- β-cristobalite-type GeO2 (I-42d), +2.4% uniaxial strain along [001]: DFT (PBEsol) energy relative to the unstrained cell 0.820 meV/atom, uniaxial stress, positive in tension 0.732 GPa
- tetradymite-type Sb₂SeTe₂ (R3̄m, #166), shear strain of +6.75% between the [11̄00] and [0001] directions: optPBE-vdW energy relative to the unstrained cell 4.459 meV/atom, shear stress 0.483 GPa
- MgYScHfO₆ (R3, #146), (0001) plane strained biaxially by -3.6%: DFT-LDA energy relative to the unstrained cell 35.17 meV/atom, mean in-plane stress, positive in tension -13.64 GPa
- ordered Ga₀.₇₅Al₀.₂₅P (R3m, #160), ε = -2.4% along [0001], all other strain components zero: PET-MAD-S 1.6 (machine-learned potential) energy relative to the unstrained cell 6.078 meV/atom, uniaxial stress, positive in tension -4.123 GPa
- Hg₂Mg₂Se₃Te (P4̄m2, #115), (100) in-plane biaxial strain of +1.6%, no out-of-plane cell relaxation: PET-MAD-S 1.6 (machine-learned potential) energy relative to the unstrained cell 4.658 meV/atom, mean in-plane stress, positive in tension 1.532 GPa
- zinc-blende beryllium telluride, (110) plane strained biaxially by +1.2%: r2SCAN+D3(BJ) energy relative to the unstrained cell 2.379 meV/atom, mean in-plane stress, positive in tension 1.668 GPa
- GaBNP (P3m1, #156), (101̄0) plane strained biaxially by -4.5%: r2SCAN meta-GGA energy relative to the unstrained cell 72.27 meV/atom, mean in-plane stress, positive in tension -23.18 GPa
- Mg2Zn3S4Te (R3m), +1.5% biaxial strain in the (0001) plane, other dimensions held: DFT-LDA energy relative to the unstrained cell 4.456 meV/atom, mean in-plane stress, positive in tension 2.092 GPa
- 8H-zinc sulphide, (112̄0) plane strained biaxially by -0.8%: DFT (PBEsol) energy relative to the unstrained cell 1.061 meV/atom, mean in-plane stress, positive in tension -1.103 GPa
- HRhS₂ (Pmn2₁, #31), (010) in-plane biaxial strain of +2%, no out-of-plane cell relaxation: PET-OMAD-S+D3(BJ) (machine-learned potential) energy relative to the unstrained cell 7.900 meV/atom, mean in-plane stress, positive in tension 4.113 GPa
- LaPt₄Al₃ (R3̄m, #166), (112̄0) plane strained biaxially by +1.5%: PET-OMat-S (machine-learned potential) energy relative to the unstrained cell 4.618 meV/atom, mean in-plane stress, positive in tension 2.654 GPa
- Si₂CSn (Fmm2, #42), (001) plane strained biaxially by +2.4%: MS1 energy relative to the unstrained cell 13.52 meV/atom, mean in-plane stress, positive in tension 4.861 GPa
- strontium indate (Pnma, #62), (010) plane strained biaxially by -2%: DFT (PBEsol) energy relative to the unstrained cell 8.496 meV/atom, mean in-plane stress, positive in tension -5.199 GPa
- ordered AlAs₀.₄Sb₀.₆ (R3̄m, #166), (112̄0) plane strained biaxially by -2%: HSE06 hybrid DFT (remark: doubtful) energy relative to the unstrained cell 5.681 meV/atom
- alpha-PbO2-type SnO2 (Pbcn), +3.6% shear strain between [010] and [100]: rigid-ion Morse (force field) energy relative to the unstrained cell 6.516 meV/atom, shear stress 4.874 GPa
- TaPt (Cmcm, #63), (010) plane strained biaxially by +3%: EAM (force field) energy relative to the unstrained cell 23.33 meV/atom, mean in-plane stress, positive in tension 6.985 GPa
- Nb₅Hf (C2/m, #12), -1% strain applied along the [100] axis: PET-OMat-S (machine-learned potential) energy relative to the unstrained cell 0.516 meV/atom, uniaxial stress, positive in tension -0.893 GPa
- pyrite platinum pernitride, +1.5% strain applied along the [001] axis: r2SCAN meta-GGA energy relative to the unstrained cell 4.638 meV/atom, uniaxial stress, positive in tension 10.38 GPa
- RbAu₃Si (R3m, #160), (112̄0) plane strained biaxially by +0.5%: DFT-LDA energy relative to the unstrained cell 0.266 meV/atom, mean in-plane stress, positive in tension 0.453 GPa
- In₂Al₂NP₃ (Pmm2, #25), +1.5% strain applied along the [010] axis: GFN1-xTB (tight binding) energy relative to the unstrained cell 1.223 meV/atom, uniaxial stress, positive in tension 1.250 GPa
- ordered Sc₀.₂₅Al₀.₇₅N (Amm2, #38), (010) plane strained biaxially by -1%: PET-MAD-S 1.6 (machine-learned potential) energy relative to the unstrained cell 2.648 meV/atom, mean in-plane stress, positive in tension -3.705 GPa
- RbTlPdF₃Br (Pm, #6), (001) in-plane biaxial strain of +2%, no out-of-plane cell relaxation: r2SCAN meta-GGA energy relative to the unstrained cell 3.075 meV/atom, mean in-plane stress, positive in tension 1.051 GPa
- Sr₂AuBiO₆ (C2/m, #12), (010) plane strained biaxially by -0.8%: r2SCAN meta-GGA energy relative to the unstrained cell 0.945 meV/atom, mean in-plane stress, positive in tension -1.254 GPa
- Cs₂PoBrCl₅ (I4mm, #107), (100) in-plane biaxial strain of +3%, no out-of-plane cell relaxation: DFT (PBEsol) energy relative to the unstrained cell 4.035 meV/atom, mean in-plane stress, positive in tension 0.584 GPa
- BaSrAg2P2 (P-3m1), -2.4% biaxial strain in the (0001) plane: N12 energy relative to the unstrained cell 14.31 meV/atom, mean in-plane stress, positive in tension -4.066 GPa
- NaAg₂InCl₆ (R3, #146), (0001) in-plane biaxial strain of -4.5%, no out-of-plane cell relaxation: WC energy relative to the unstrained cell 31.36 meV/atom, mean in-plane stress, positive in tension -5.197 GPa
- ordered Si₀.₅Ge₀.₅ (P3̄m1, #164), (0001) plane strained biaxially by +1.5%: TPSS energy relative to the unstrained cell -0.687 meV/atom, mean in-plane stress, positive in tension 2.920 GPa
- TlSbF6 (R-3m), +4.5% shear strain between [1-100] and [11-20]: PET-OMat-S (machine-learned potential) energy relative to the unstrained cell -0.547 meV/atom, shear stress 0.195 GPa
- Sc2InN3 (P-3m1), -0.5% uniaxial strain along [0001]: r2SCAN meta-GGA energy relative to the unstrained cell 0.387 meV/atom, uniaxial stress, positive in tension -1.808 GPa
- BaAs₃ (C2/m, #12), (001) plane strained biaxially by +1.6%: HSE06 hybrid DFT energy relative to the unstrained cell 3.481 meV/atom, mean in-plane stress, positive in tension 1.237 GPa
- ordered Mg₀.₇₅Zn₀.₂₅O (Cmmm, #65), (001) in-plane biaxial strain of +2%, no out-of-plane cell relaxation: r2SCAN meta-GGA energy relative to the unstrained cell 9.340 meV/atom, mean in-plane stress, positive in tension 7.939 GPa
- brownmillerite Sr₂In₂O₅ (Ima2, #46), ε = +1.6% along [100], all other strain components zero: SG4 energy relative to the unstrained cell 1.601 meV/atom, uniaxial stress, positive in tension 2.369 GPa